Computed values

Task: estimate the transition-state theory on rev-vdW-DF2//r2SCAN+rVV10 result for MoO2Cl2 adsorbed on a full inhibitor layer of CF3COOH (bound by CF3COOH + OH* → C2O2F3* + H2O; 3.4 per nm²), less one molecule per cell, on amorphous SiO2 with 4.1 OH/nm² (1.45 nm² cell) (remark: not checked against measurements; one patch of a glass that a learned potential made; the slab has a lower form; with estimated vibrations).
Answer: log10 of the first-order rate constant for molecular desorption in s⁻¹ at 250 °C 12.4

Q: What does transition-state theory on ωB97M-V//r2SCAN+rVV10 give for MoO2Cl2 adsorbed on a full inhibitor layer of butyl(dimethylamino)dimethylsilane (bound by SiMe2(nBu)(NMe2) + H* → SiC6H15* + C2H7N; 2.7 per nm²) on amorphous Al2O3 with 7.2 OH/nm² (1.11 nm² cell) (remark: not checked against measurements; one patch of a glass that a learned potential made; the slab has a lower form; with estimated vibrations)?
A: The log10 of the first-order rate constant for molecular desorption in s⁻¹ at 250 °C is 13.0.

Q: What does transition-state theory on optB88-vdW//r2SCAN+rVV10 give for tetrakis(dimethylamido)zirconium adsorbed on a full inhibitor layer of butanethiol (bound by BuSH → C4H9S* + ½ H2; 6.1 per nm²) on clean Cu(111) (1.48 nm² cell) (remark: not checked against measurements; with estimated vibrations)?
A: The log10 of the first-order rate constant for molecular desorption in s⁻¹ at 150 °C is 12.2.

Q: What does transition-state theory on r2SCAN+rVV10 give for bis(tert-butylimido)bis(dimethylamido)molybdenum adsorbed on a full inhibitor layer of butylphosphonic acid (bound by BuPO3H2 → PC4H10O3* + ½ H2; 5.4 per nm²) on clean W(110) (1.48 nm² cell) (remark: not checked against measurements; the reference layer relaxed to a lower form; with estimated vibrations)?
A: The log10 of the first-order rate constant for molecular desorption in s⁻¹ at 150 °C is 12.4.

Task: estimate the transition-state theory on HSE06-D3(BJ)//r2SCAN+rVV10 result for dichlorobis(cyclopentadienyl)hafnium adsorbed on dimerized Si(100)-(2×1) surface saturated with one H atom per dimer atom (1.18 nm² cell) (remark: not checked against measurements).
Answer: log10 of the first-order rate constant for molecular desorption in s⁻¹ at 150 °C 9.9, log10 of the first-order rate constant for molecular desorption in s⁻¹ at 250 °C 11.4, log10 of the first-order rate constant for molecular desorption in s⁻¹ at 350 °C 12.3 and log10 of the first-order rate constant for molecular desorption in s⁻¹ at 450 °C 13.0

Q: What does transition-state theory on HSE06-D3(BJ)//r2SCAN+rVV10 give for HfCl4 adsorbed on a full inhibitor layer of benzenethiol (bound by PhSH + OH* → C6H5S* + H2O; 4.2 per nm²) on amorphous HfO2 with 6.7 OH per nm² (1.19 nm² cell) (remark: not checked against measurements; one patch of a glass that a learned potential made; with estimated vibrations)?
A: The log10 of the first-order rate constant for molecular desorption in s⁻¹ at 150 °C is 10.1, the log10 of the first-order rate constant for molecular desorption in s⁻¹ at 250 °C is 11.7 and the log10 of the first-order rate constant for molecular desorption in s⁻¹ at 350 °C is 12.7.

Task: estimate the transition-state theory on optB88-vdW//r2SCAN+rVV10 result for (2,4-dimethylpentadienyl)(ethylcyclopentadienyl)ruthenium adsorbed on a full inhibitor layer of acetic acid (bound by AcOH → C2H3O2* + ½ H2; 7.6 per nm²) on clean Ru(0001) (1.57 nm² cell) (remark: not checked against measurements; with estimated vibrations).
Answer: log10 of the first-order rate constant for molecular desorption in s⁻¹ at 150 °C 12.6

Q: What does transition-state theory on rev-vdW-DF2//r2SCAN+rVV10 give for MoO2Cl2 adsorbed on a full inhibitor layer of acetylacetone (enol) (bound by Hacac → C5H7O2* + ½ H2; 2.4 per nm²) on clean Pt(111) (1.67 nm² cell) (remark: not checked against measurements; with estimated vibrations)?
A: The log10 of the first-order rate constant for molecular desorption in s⁻¹ at 250 °C is 12.2.

Q: What does transition-state theory on rev-vdW-DF2//r2SCAN+rVV10 give for tetrakis(dimethylamido)molybdenum adsorbed on a full inhibitor layer of aniline (bound by aniline → C6H6N* + ½ H2; 4.5 per nm²) on TiN(100) (clean surface) (1.78 nm² cell) (remark: not checked against measurements; its electronic state is in doubt; with estimated vibrations)?
A: The log10 of the first-order rate constant for molecular desorption in s⁻¹ at 150 °C is 12.6.

Task: estimate the transition-state theory on rev-vdW-DF2//r2SCAN+rVV10 result for (cyclopentadienyl)tris(dimethylamido)hafnium adsorbed on a full inhibitor layer of 1,2,4-triazole (bound by triazole + NH2* → C2H2N3* + NH3; 3.4 per nm²) on amorphous Si3N4 surface with 4.3 NH2 nm⁻² and 4.3 NH nm⁻² (1.16 nm² cell) (remark: not checked against measurements; one patch of a glass that a learned potential made; the slab has a lower form; with estimated vibrations).
Answer: log10 of the first-order rate constant for molecular desorption in s⁻¹ at 150 °C 12.9

Task: estimate the transition-state theory on ωB97M-V//r2SCAN+rVV10 result for tetrakis(dimethylamido)hafnium adsorbed on a full inhibitor layer of ethanol (bound by EtOH + OH* → C2H5O* + H2O; 4.5 per nm²) on hydroxylated monoclinic ZrO2(-111) with 4.5 bridging OH nm⁻² (1.33 nm² cell) (remark: not checked against measurements; with estimated vibrations).
Answer: log10 of the first-order rate constant for molecular desorption in s⁻¹ at 150 °C 11.6

Task: estimate the transition-state theory on r2SCAN+rVV10 result for H2 adsorbed on Cu2O(100) with 5.6 bridging OH per nm² (a model of copper's native oxide), carrying the product of Ru(EtCp)2 → C14H17Ru* + H* (by C-H scission, and then H2O leaves to the gas, taking the surface's OH with it) (1.43 nm² cell) (remark: not checked against measurements; the precursor's own reaction is doubtful; the reference surface relaxed to a lower form).
Answer: log10 of the first-order rate constant for molecular desorption in s⁻¹ at 350 °C 13.1 and log10 of the first-order rate constant for molecular desorption in s⁻¹ at 450 °C 13.1